DFT results

- sapphire (alumina), Zn–vacancy defect pair (Zn_Al–V_O), charge +2, spin 1/2, about C1 symmetry, nucleus: Zn with 5 O at 1.90 to 2.01 Å, part of the defect, 2.0 Å from the atom with the most spin: PBEsol on HSE06 geometries (remark: the isotropic part lacks core polarization) isotropic ⁶⁷Zn hyperfine coupling a -43.3 MHz, axial ⁶⁷Zn hyperfine coupling b (A∥ = a + 2b) -17.4 MHz
- interstitial hydrogen near the interface between GeO2 and Ge(001), 0.3 Å into the amorphous GeO2 from interface 1, bonded to 1 O at charge +1, bonded to 1 Ge at charge -1: HISS (remark: one site in one model; includes a wider rearrangement of the stack; the H stays a proton, with its electrons on the stack's own atoms; not converged with the cell's size; the same calculation in HSE06 missed its lab check) effective correlation energy U (charge 0) -2.26 eV
- Si_Co at the CSL interface between B20-type CoSi(001) and Ru(0001), one antisite atom per 0.96 nm², matched at 5:15 surface cells, rotated by 11.6°, Ru strained by 2.5% and -1.4%: RPBE (remark: not checked against measurements; an idealized interface, with no sites tried inside the Ru; the interface was relaxed in a higher electronic state) segregation energy from a substitutional site in bulk CoSi (negative if bound) (most stable site) -2.31 eV
- beta-silicon nitride, P–O defect pair (P_Si–O_i), net spin 1 μB at charge 0 and 0 μB at charge -1: HISS (remark: it has rearranged away from the named sites; such barriers missed their lab check, and real ones can be far lower) Marcus capture barrier (hole capture at charge -1) 0.34 eV
- 3-atom manganese cluster on the (110) surface of molybdenum, lowest flat-lying form: r2SCAN+rVV10 (remark: its magnetic state differs between methods) shortest Mn-Mn distance within the cluster 2.82 Å, shortest distance to a surface Mo atom 2.58 Å, net Bader charge on the cluster 0.52 e, net Hirshfeld spin moment on the cluster 12.9 μB, adhesion energy against the free cluster frozen in this shape (positive if bound) 8.61 eV
- CHCCHCHCHC* on N/Ti-terminated TiN(100): optB88-vdW//rev-vdW-DF2 (remark: the same calculation in rev-vdW-DF2 missed its lab check) formation energy (against CH4(g) and H2(g)) 9.03 eV
- isolated slab with 8 metal-atom layers built from bulk P21/c Hf0.5Zr0.5O2 in the (110) orientation, Hf and Zr in alternate planes, with 3 × (O added as a peroxide) on each face per 38 Å² cell: r2SCAN+rVV10 (remark: not checked against measurements; rough) energy of a triplet state above the singlet 3.2 eV
- H-covered Ge(001)-2×1, reaction GeCl4(g) + H* → GeCl3* + HCl(g) (exchange with a surface group; the two bonds swap partners) at a surface Sn atom next to Ge, 2.56 nm² cell: ωB97M-V//r2SCAN+rVV10 (remark: not checked against measurements) reaction energy (from the separated reactants to the separated products) -0.57 eV
- uncovered (110) surface of TiO2 with the rutile structure, ordered monolayer of the alcohol C4H10O (R-OH → RO* + H*, R = butyl, H* on a surface anion): BEEF-vdW on rev-vdW-DF2 geometries (remark: not checked against measurements; sensitive to the slab's thickness; a small difference, which magnifies errors; at one density or more, protons moved, so the layer isn't quite the equation's product) reaction energy per added molecule (on going from 2.61 to 3.49 per nm², negative if favourable) -1.2 eV
- fluorinated m-HfO2(001) with 7.6 bridging F/nm², surface Hf atom (bonded to 5 O and 2 F, and to O of the adsorbate; 1.4 Å below the adsorbate-free surface's top heavy atom) beside reacted hexafluoroacetylacetone (enol) (split into C5HF6O2 (on Hf) and H (on O)), coverage 0.95 per nm²: HSE06 ΔSCF on r2SCAN+rVV10 geometries (remark: its lab check passed, but had no case like this; one of several forms of this termination; the surface is metastable, as it has a lower form; other products may be lower; less sure for a transition metal in a compound) core-level Hf 4f7/2 binding-energy shift (relative to the substrate's own line) 0.82 eV
- short-circuited TiN(111)/Hf0.5Zr0.5O2(001)/TiN(111) capacitor with a polar Pca2_1 film and Ti-terminated electrodes, 8 cation planes thick, ordered alloy, rock-salt TiN strained to fit the film, abrupt single-domain model, polarization counted from cubic fluorite, with Al in place of the metal of the electrode's first plane at its top interface, polarized toward the top interface, at the interface that the polarization points away from: r2SCAN+rVV10 (remark: not checked against measurements; the film became distorted at an interface) areal density of contacts from the film's Hf to the electrode's Ti 12.6 per nm², shortest length of contacts from the film's Hf to the electrode's Ti 2.93 Å, mean length of contacts from the film's Hf to the electrode's Ti 3.39 Å
- zinc-blende gallium arsenide [F-43m], Sn–vacancy defect pair (Sn_Ga–V_As), charge +1, spin 1/2, about Cs symmetry, nucleus: As with 3 Ga at 2.44 to 2.46 Å and 1 Sn at 2.73 Å, 5.99 Å from the atom with the most spin: r2SCAN on HSE06 geometries (remark: this charge is never the stable one; the isotropic part lacks core polarization; in a test radical the isotropic part was over 25% off the all-electron value) isotropic ⁷⁵As hyperfine coupling a 259 MHz, axial ⁷⁵As hyperfine coupling b (A∥ = a + 2b) 25.6 MHz